Simulation summary

With r2SCAN+rVV10, we obtain for a surface F atom (bonded to Al; accepting an H bond from S; 0.3 Å above the adsorbate-free surface's top heavy atom) beside intact adsorbed H2S on amorphous Al2O3 with 7.2 F per nm² (coverage 0.90 per nm²) (remark: one small patch, and a learned potential made the glass; the surface is metastable, as it has a lower form; a bond of the surface opens) a bonded F–Al distance of 1.67 angstrom and a length of the hydrogen bond accepted from sulfur, measured between H and the acceptor of 2.05 angstrom. Calculations on an F atom (bonded to Al and 2 Ru of the surface) of reacted NF3 (split into N (on Al and Ru) and 3 × F (on Al and Ru)) on clean (110) surface of RuAl (coverage 1.00 per nm²) with r2SCAN+rVV10 (remark: other products may be lower) yield a distance from adsorbate F to the bonded surface Al atom of 1.76 angstrom, a minimum F–Ru bond distance to the substrate of 2.40 angstrom, a longest adsorbate–surface F–Ru bond of 2.42 angstrom and a height relative to the topmost heavy atom of the surface before adsorption of 1.4 angstrom. With r2SCAN+rVV10, we obtain for an F atom (bonded to Al of the surface; accepting an H bond from F, accepting 2 H bonds from N) of reacted F2 (split into HF (with H from the slab, with no bond to the surface) and F (on Al)) on AlN(0001), with NH2 on three in four of the top Al atoms and NH3 on the rest (coverage 1.00 per nm²) (remark: the slab has an unscreened polarization field; other products may be lower) a distance from adsorbate F to the bonded surface Al atom of 1.73 angstrom, a minimum H-to-acceptor distance in H-bonds accepted from nitrogen donors of 1.96 angstrom, a length of the hydrogen bond accepted from fluorine, measured between H and the acceptor of 1.54 angstrom and a height relative to the topmost heavy atom of the surface before adsorption of -0.2 angstrom.